Calculated properties

compound & space group & system & theory & remark & result \\
\hline
Hf$_2$Si$_2$O$_5$N$_2$ (amorphous) & - & reaction Hf-O + HCl → Hf-Cl + H-O of one molecule with one Hf-O bond, at one 2.24 Å bond picked for a low transition state, with the attacked Hf bonded to 3 O and 2 N, and the leaving O to 1 Si and 2 Hf at angles of 110° and 112° to the bond, in the product & r2SCAN+rVV10 & a learned potential made the glass; other bonds change too; the molecule falls apart with no barrier; the attacked bond doesn't fully break & atoms-in-molecules (AIM) charge on the Hf undergoing attack 2.46 e; net atomic charge of the leaving O from Bader analysis -1.48 e; q$_{Bader}$(Cl of the molecule) -0.72 e; transferred-H Bader charge 0.67 e \\
the aqueous cleavage of the Ga-O bond of Ga(OH)2(H2O)-OIn(OH)2(H2O) (a cluster model of an oxide of In, Ga, Zn or Sn, such as IGZO or ITO) by HF with H3O⁺ & - & 3 further explicit waters, etchant at 1 mol/L, its parts already together, a path on which the metal first binds the new group & PBE0-D3(BJ)/SMD//B3LYP-D4 & this method missed its lab check; the metal has fewer neighbors than in many solids, so may react far more easily than its film; the metal may hold too few waters; ωB97M-V's barriers on metals are below measured ones; forms with a further bridge, which can be much lower, were left out & Gibbs free energy barrier at 25 °C (largest rise from the reactants or any preceding minimum) 35.0 kJ/mol; log10 of the per-bond transition state theory rate in s⁻¹ at 25 °C with 1 M preformed etchant complex 6.7 \\
amorphous Ga-Zn oxide (Ga:Zn = 1:2) & - & O atom (bonded to 1 Ga and 2 Zn; 2.95 Å from the defect) at an O vacancy (charge 0; the missing O was bonded to 1 Ga and 2 Zn; nearest metals Zn at 1.6 Å, Zn at 1.6 Å, Ga at 1.6 Å, Zn at 3.3 Å and Zn at 3.4 Å) & LAK on r2SCAN geometries & such values missed their lab check; a learned potential made the glass; the sign means little, as η is near 1 & oxygen-17 quadrupolar coupling C_Q -4.01 MHz \\
amorphous In-Ga oxide (In:Ga = 1:5) & - & In atom (bonded to 6 O; 4.00 Å from the defect) at an O vacancy holding one H (charge +1; as H on metal; the missing O was bonded to 1 In and 2 Ga; nearest metals Ga at 2.0 Å, In at 2.1 Å, Ga at 3.0 Å, Ga at 3.1 Å and Ga at 3.6 Å) & DFT (r2SCAN) & such values missed their lab check, which had only other elements; a learned potential made the glass & ¹¹⁵In NQCC (C_Q) 189 MHz; asymmetry parameter of the nuclear quadrupole interaction 0.67 \\
LaCu$_2$Si$_2$ & I4/mmm & - & DFT (r2SCAN) & not checked against measurements & ballistic conductance per unit area across the (001) plane 0.506 ×10¹⁵ S/m²; ballistic conductance per unit area across the (100) plane 0.481 ×10¹⁵ S/m²; ballistic conductance per unit area across the (110) plane 0.454 ×10¹⁵ S/m²; ballistic conductance per unit area across the (101) plane 0.489 ×10¹⁵ S/m²; ballistic conductance per unit area across the (111) plane 0.465 ×10¹⁵ S/m²; orientation-averaged ballistic conductance per unit area 0.492 ×10¹⁵ S/m² \\
β-ZrF4(100) with one added ZrF4 unit & - & reaction Zr(NH2)2* + 2 F* → ZrF2(NH2)2(g) at the added Zr atom (originally bonded to 6 F), 1.54 nm² cell & ωB97M-V//r2SCAN+rVV10 & not checked against measurements; a state may be metastable & desorption energy of the volatile etch product 3.05 eV \\
monoclinic ZrO2 & P21/c & F on O's site next to Nb on Zr's site, in its lowest form at each charge & DFT (r2SCAN) & not checked against measurements & V$_{rel}$ (q = 0) 2.0 Å3 \\
excess Rh atom in non-crystalline Ga$_2$O$_3$ & - & net charge +3, Fermi energy at midgap, cell average over ground-state sites & DFT (r2SCAN) & not checked against measurements; a learned potential made the glass & solution energy referenced to bulk Rh 0.85 eV; incorporation energy relative to an isolated Rh atom -4.56 eV \\